Within DFT-r2SCAN, CsHgBrICl in P2₁/m (remark: doubtful: the cell and its end members may not have kept one structure) is found to have an energy relative to the composition-weighted average of CsHgBrI₂ and CsHgBrCl₂ in their P21/m forms of 2.506 meV per atom.